Calculated properties

- PdCrP (P6̄2m): r²SCAN ρ × λ (worst axis) 49.6 ×10⁻¹⁶ Ω m², degree of spin polarization of the current 13 %
- Cu₆La₂Ba (P6/mmm): r²SCAN ρ × λ (worst axis) 19.0 ×10⁻¹⁶ Ω m²
- V₂ZrHfAs₂ (I4mm): r²SCAN ρ × λ (worst axis) 22.4 ×10⁻¹⁶ Ω m²
- CaZnAl (R-3m): r²SCAN ρ × λ (worst axis) 23.9 ×10⁻¹⁶ Ω m²